First-principles data

Crystal, Case, Method, Remark, Result
surface reaction MoO₂Br₂_ads → MoO₂Br_ads + Br_ads on single-crystal Mo(110), -, harmonic transition-state theory on optB88-vdW//rev-vdW-DF2, the same calculation in rev-vdW-DF2 missed its lab check on barriers; it probably has a faster way to split, "log10(k1/s⁻¹), forward step, T = 200 °C 9.7; log10(k1/s⁻¹), forward step, T = 300 °C 10.2; log10(k1/s⁻¹), forward step, T = 400 °C 10.5; common logarithm of the rate constant of the back reaction in s⁻¹ per site, at 300 °C and unit coverages 8.0; common logarithm of the reaction probability per molecule striking the surface from the gas at 300 °C 0.0"
hfac* → CF₃C(O)CC(CF₃)O* + H* on the Ru(0001) surface, hfac: hexafluoroacetylacetonate, harmonic transition-state theory on RPBE//rev-vdW-DF2, -, "log10(k1/s⁻¹), forward step, T = 200 °C 7.2; log10(k1/s⁻¹), forward step, T = 300 °C 8.4; log10(k1/s⁻¹), forward step, T = 400 °C 9.2; common logarithm of the rate constant of the back reaction in s⁻¹ per site, at 300 °C and unit coverages 5.4"